First-principles data

According to hybrid DFT (HSE06), a near-interfacial (V_O + 2 H) defect in the a-Al2O3/bixbyite In2O3(001) heterostructure (d_int = 0.1 Å (in a-Al2O3, from interface #1)) (remark: one site in one model; one charge is only metastable; the passivant doesn't stay bonded at the defect; the defect moves or rebonds away from this site; includes a wider rearrangement of the stack; an unsure charge correction; this method missed its lab check) has a transition level above valence band of bixbyite In2O3 (+4/+3) of 3.47 eV.